Simulation summary

At the vdW-DF-cx level, ZrTiNi2Si2 in P-4m2 (lattice parameters set to ZrTiPt2Si2 values) (remark: doubtful) shows an average electron effective mass of 0.86 m₀.
At the HSE level, rhombohedral boron nitride (+1.5% [1-100]/[11-20] shear strain) shows an average electron effective mass of 0.48 m₀.
At the r²SCAN level, Bi2GeO5 in Cmc21 shows an average electron effective mass of 0.50 m₀.
According to r2SCAN+D3(BJ), 1T-PtS2 in P-3m1 (+2% biaxial strain in the (10-10) plane) has an average electron effective mass of 0.32 m₀.
According to HSE06+D3(BJ), Hf2Sn3S4Se6 in P3m1 has an average electron effective mass of 0.48 m₀.
At the HSE06+D3(BJ) level, monoclinic carbon tetrabromide in C2/c (at 2 gigapascals) shows an average electron effective mass of 1.77 m₀.
At the vdW-DF-cx level, ilmenite-type lithium niobate in R-3 (uniaxial [1-100] strain of +1.5%) (remark: doubtful) shows an average electron effective mass of 2.19 m₀.
According to r²SCAN, Mg5STe4 in Imm2 has an average electron effective mass of 0.25 m₀.
At the r2SCAN+D3(BJ) level, SbN2F5 in Immm shows an average electron effective mass of 1.26 m₀.
At the GGA-PBEsol level, Ga2YB2N5 in R3m shows an average electron effective mass of 0.37 m₀.
At the rev-vdW-DF2 level, PS3F in Pc (biaxially strained by +3.6% in the (100) plane, cell otherwise fixed) shows an average electron effective mass of 1.39 m₀.
According to HSE, wurtzite beryllium oxide in P63mc (under uniaxial strain of -3.6% in the [1-100] direction, other dimensions fixed) has an average electron effective mass of 0.60 m₀.
According to GLLB-SC, Xe (xenon) in Fm-3m (remark: doubtful: the result may owe much to the strain of another method's geometry) has an average electron effective mass of 0.48 m₀.
At the r²SCAN level, Zn4GaAlO7 in P63/mmc (lattice parameters set to Zn4InAlO7 values) shows an average electron effective mass of 0.26 m₀.
According to vdW-DF-cx, CH4N2Te in P21212 has an average electron effective mass of 1.27 m₀.
At the LDA level, CSe2 (carbon diselenide) in Pbcn (remark: doubtful) shows an average electron effective mass of 1.40 m₀.
At the r²SCAN level, C4H5F2NO2 in P21/c shows an average electron effective mass of 2.71 m₀.
At the r²SCAN level, cubic pyrochlore calcium pyrotantalate (biaxially strained by +2% in the (001) plane, cell otherwise fixed) shows an average electron effective mass of 0.73 m₀.
According to LDA, CClN in Pmmn (at 1.5 gigapascals) has an average electron effective mass of 0.79 m₀.
At the r²SCAN level, BaAgPS4 in I-4 (remark: doubtful: it relaxed to a cell whose proportions differ from the given one's by over 8%) shows an average electron effective mass of 3.15 m₀.
According to GGA-PBEsol, Al2SSe2 in I41md (under uniaxial strain of -3.6% in the [110] direction, other dimensions fixed) has an average electron effective mass of 0.39 m₀.
According to r²SCAN, K2PbBr6 in I4/m has an average electron effective mass of 0.44 m₀.
According to r²SCAN, C2P2Te3 in Pnma has an average electron effective mass of 0.39 m₀.
At the r²SCAN level, Pb4GaTaO8 in Cmmm (at 2 gigapascals) shows an average electron effective mass of 0.36 m₀.
According to WC, TiSSe in I212121 (uniaxial [010] strain of -1%) has an average electron effective mass of 1.27 m₀.
At the optB88-vdW level, C6H6IP in P21/m (uniaxial [010] strain of -0.8%) shows an average electron effective mass of 1.19 m₀.
At the GGA-PBEsol level, Zn4MnSe4Te in I-4 shows an average electron effective mass of 0.08 m₀.
At the AK13 level, Ga4BP5 in R3m shows an average electron effective mass of 0.25 m₀.
At the WC level, MgY2SiN4 in I-42m shows an average electron effective mass of 0.30 m₀.
At the GGA-PBEsol level, LuWN3 in C2/m (remark: doubtful: the gap is so narrow that the bands may be inverted) shows an average electron effective mass of 0.37 m₀.
According to HSE, Ca3SnF2 in Cmcm (at 1 gigapascals) (remark: doubtful) has an average electron effective mass of 0.53 m₀.
At the rVV10 level, W2Se3Te in R3m (remark: doubtful) shows an average electron effective mass of 0.50 m₀.